First-principles data

Formula; Space group; System; Functional; Remark; Result; lab value
HfTiSe6; Pm; on the lattice of HfTiS6; HSE06+D3(BJ); -; computed VBM–CBM gap 0.0 eV; -
4H-SiC; P63mc; at 2.5 GPa; r²SCAN0; -; computed minimum direct energy gap 5.417 eV; SiC (3C, F-43m) at ambient pressure: smallest direct gap 6.0 eV (298 K)
MoRuZr2; Fm-3m; -; hybrid DFT (HSE06); -; average volume per atom 18 A^3/atom; -
Mo3Nb4Pt; Pmmm; -; HSEsol; without LO-TO splitting; maximum zone-center phonon frequency (no LO-TO splitting) 271 cm-1; -